When SrFe2PAs (I4mm, tetragonal) is calculated with DFT (LDA), the ΔEf is -0.84 eV atom⁻¹.